With PBEsol ΔSCF on HSE06 geometries, we obtain for an O atom (bonded to 2 Al at 1.80 to 1.81 Å and 1 In at 2.25 Å; 2.3 Å from the defect's centre; 1.1 Å into the amorphous Al2O3 from the interface) at an In dangling bond (backed by two P and one O) (charge +1; 0.6 Å into the InP from the interface) in a stack of In-terminated InP(001)/Al2O3 heterostructure (remark: atoms' shifts narrowly missed their lab check; one small model of the interface; the defect has rebonded away from its first site) an O 1s chemical shift relative to the same atom in the absence of the defect of 0.54 eV, an O 1s binding-energy shift excluding final-state screening, vs. the same atom with no defect of 0.65 eV and a final-state component of the O 1s CLS vs. the same atom in the defect-free cell of -0.11 eV.

With rev-vdW-DF2, we obtain for solid C6H17BClN (SMILES CC[N+]([BH2-]Cl)(CC)CC) (molecular crystal structure, sp. gr. P21, primitive cell containing 2 f.u.) a mean B-Cl bond length of 1.897 angstrom, a mean B-N bond length of 1.617 angstrom, an intermolecular d_min(B···H) of 2.88 angstrom, a shortest H···H contact between neighboring molecules of 2.26 angstrom and an intermolecular d_min(C···H) of 2.84 angstrom.

With DD-r2SCAN, we obtain for a Co substitutional on Ti in anatase titanium dioxide (I4_1/amd) (spin-polarized, total moment 3 μB at charge state 0 and 4 μB at charge state -1, not the lowest-energy structure but a metastable one at charge state 0) (remark: the same atoms are lower as another defect; a lower electronic state was found; such values missed their lab check) a vertical transition energy for radiative electron capture, initial charge state 0 of 1.84 eV and a vertical optical transition energy for electron ionization at q = -1 of 3.88 eV.

Calculations on In2O3 (Ia-3) with S on 1.04% of the O sites (4.8×10²⁰ cm⁻³) (periodic array of neutral dopants, at the undoped r2SCAN lattice, no spin-orbit coupling) with r²SCAN (remark: not checked against measurements) yield a doping-induced valence band edge shift (aligned at the host cores) of -0.007 eV, a spectral weight retained by the valence band edge of 95 %, a projection of the VBM state onto S of 1.5 %, a CBM energy of the doped crystal relative to the pristine CBM, after alignment at the host cores of 0.043 eV, a CBM spectral weight of 99 % and a proportion of the CBM wavefunction residing on S of 0.6 %.

With transition-state theory on rev-vdW-DF2//r2SCAN+rVV10, we obtain for the reaction H2O → OH* + H* (dissociative adsorption) on bare Si(100), with buckled dimers (p(2×2)) (1.18 nm² cell) (remark: r2SCAN+rVV10 missed its lab check on barriers; the path was followed in a higher electronic state) a decadic logarithm of the unimolecular rate constant (s⁻¹) for reaction of the adsorbed complex at 100 °C of 10.6, a decadic logarithm of the unimolecular rate constant (s⁻¹) for reaction of the adsorbed complex at 200 °C of 11.0, a decadic logarithm of the unimolecular rate constant (s⁻¹) for reaction of the adsorbed complex at 300 °C of 11.2 and a decadic logarithm of the unimolecular rate constant (s⁻¹) for reaction of the adsorbed complex at 400 °C of 11.3.

With r2SCAN+rVV10, we obtain for the band of the symmetric C-H stretch of CH3 bonded to Si (3 modes per cell) at the reacting site before the step O-SiMe3* + ZnEt2 → O-ZnEt* + SiMe3Et (earlier: SiMe3(NMe2) binds at O-H and loses NMe2 as HNMe2) on (101) surface of α-cristobalite SiO2 with 4.9 Q³ silanols/nm² (1.6 nm² surface cell) (remark: not checked against measurements) an absolute IR intensity A per cell (E-field perpendicular to the surface) of 2.2 km/mol.

Calculations on the Ni–vacancy pair moving on the W sublattice in bcc tungsten (path: the lowest for long-range travel) with GGA-PBEsol yield a migration energy barrier of 1.59 eV.

Calculations on a pair made of a Be substitutional and a Be substitutional in diamond (carbon) (charge state +1, total spin 1/2, point group approx. Cs) with HSE yield a N↑ − N↓ summed over all Be atoms of 0.10 electrons and a N↑ − N↓ summed over all C atoms of 0.90 electrons.

Calculations on gaseous Ti(O)H2 (name: dihydridooxotitanium) with PBE0-D3(BJ)//ωB97X-D3(BJ) yield an adiabatic electron affinity of 1.74 eV.

Calculations on the reaction Rh(acac)(CO)2* → Rh(acac)(CO)* + CO* on Rh(100) (acac: acetylacetonate) with rev-vdW-DF2 (remark: this method missed its lab check) yield an activation barrier relative to the adsorbed reactant of 0.23 eV and an apparent activation energy relative to the gas-phase reactant of -3.86 eV.

With r²SCAN, we obtain for a near-interface V_In at the cation-terminated In0.5Ga0.5As(001)/Al2O3 interface (6.4 Å into the In0.5Ga0.5As from interface 2, the lower cation-terminated (001) face of In0.5Ga0.5As against Al2O3, at a site bonded to 4 As) (remark: one site in one model; the defect moves or rebonds away from this site; the same calculation in HSE06 missed its lab check) an E_t − E_v (+1/-2), In0.5Ga0.5As of 0.19 eV.

With HSE06//r2SCAN+rVV10, we obtain for H-adsorbed wurtzite ZnO(10-10) (11.9 atoms/nm², initially bare) (1.34 nm² supercell) (remark: a rebuilt layer, which a real surface needn't reach) a highest occupied state of the slab's upper half relative to the vacuum level of -6.16 eV and a local LUMO energy in the slab's upper half (vacuum level as zero) of -2.12 eV.

With LAK on r2SCAN+rVV10 geometries, we obtain for 2H-MoTe2 (P63/mmc) with F on 1% of the Te sites (2.6×10²⁰ cm⁻³) (bulk layered crystal, periodic array of neutral dopants, at the undoped r2SCAN+rVV10 lattice, site symmetry m, no spin-orbit coupling) (remark: not checked against measurements; another form is close in energy, and other methods may prefer it) an rms electron–impurity matrix element times supercell volume at momentum transfer 0.71 Å⁻¹, 0.00 eV from the band edge of 26 eV Å³.

Calculations on the etch reaction 1/2 Al2O3(s) + 3 HCl(g) + 2 NMe3(g) → AlCl3(NMe3)2(g) + 1.5 H2O(g) of bulk Al2O3 (R-3c) with RPBE//r2SCAN+rVV10 (remark: only r2SCAN+rVV10 has a lab check's verdict) yield a total reaction energy per atom removed of -0.85 eV.

With PBEsol ΔSCF on r2SCAN geometries, we obtain for a Te-on-Cd antisite in cubic cadmium telluride (charge +2, atom: Cd with 4 Te at 2.81 to 2.94 Å, 4.7 Å from the defect) (remark: such values missed their lab check, which had only other elements) a Cd 3d binding energy shift with respect to the pristine bulk of 0.51 eV.

With r2SCAN+rVV10, we obtain for GaEt3 adsorbed on bare rutile SnO2(110) (coverage 0.78 per nm², reacted: split into GaC4H10 (on O) and C2H5 (on O), 1 Ga-C bond opened) (remark: not checked against measurements; electrons probably enter the slab's conduction band, so it's sensitive to the cell and method; depends on the slab's thickness; other products may be lower) a reactive chemisorption energy, gas-phase reference (negative = exothermic) of -3.57 eV.